Calculated properties

Calculations on ZrSb (zirconium antimonide) (space group Cmcm) with r²SCAN (remark: the magnetic order is undecided) yield a net magnetization of 0.06 μB/atom.

With r²SCAN, we obtain for a (100) slab of intermetallic Ba3Ir2Ga2 (space group C2/m) a vacuum work function of 2.12 eV.

Calculations on Hg3Te2Br2 (space group I213) with r2SCAN+rVV10 yield a heat of formation of -0.41 eV/atom.

With r²SCAN, we obtain for β2-Na2ThF6 a net magnetization of 0.00 μB/atom.

With HSE06, with the vacuum from r2SCAN+rVV10, we obtain for a (100) slab of ThOS (space group P4/nmm) an IP_HSE06 of 5.04 eV and an E_vac − EC (HSE06) of 3.03 eV.

With r²SCAN, we obtain for intermetallic KPt2Ga (space group P-3m1) a theoretical VBM–CBM gap of 0.00 eV.

With r²SCAN, we obtain for intermetallic Sr3GdAl8 (space group R3m) a heat of formation of -0.33 eV/atom.

Calculations on TiVN2 (space group P63/mmc) with r²SCAN yield a cell volume per atom of 9.1 Å³ per atom.

With r²SCAN, we obtain for intermetallic Li2AuGa3 (space group P3m1) a theoretical VBM–CBM gap of 0.00 eV.

Calculations on ThRh2Si2 (thorium rhodium silicide) (space group I4/mmm) with r²SCAN yield a net magnetization of 0.00 μB/atom.

With DD-r2SCANH with spin-orbit coupling, we obtain for CuXeI (space group P4/nmm) an energy by which the lowest direct gap exceeds the band gap with the DD-r2SCANH functional of 0.00 eV.

With PBE segregation energy in McLean's isotherm, we obtain for copper alloyed with 0.22% zirconium and having 60 nm grains with Σ5(310) boundaries a solute concentration within the grains of 0.029 at%.

Calculations on a (110) slab of ordered Sr0.5Ca0.5Pd (space group Fm-3m) with r²SCAN yield a surface energy per unit area of 0.65 J m-2.

With rev-vdW-DF2, we obtain for ordered Sn0.5Ge0.5S (space group Pmc21) a heat of formation of -0.42 eV/atom.

Calculations on a (0001) slab of Ca2O(OH)2 (space group P-3m1) with r2SCAN+rVV10 yield an ionization potential (IP) of 4.53 eV.

Calculations on BaAs4O7 (space group P6/mmm) with optB86b-vdW yield a net magnetization of 0.00 μB/atom.